Within r2SCAN, orthorhombic Na<sub>2</sub>PtS<sub>2</sub> (sodium platinum sulfide) (Cmc2<sub>1</sub>, orthorhombic) is found to have an atomic volume of 20 Å³ per atom.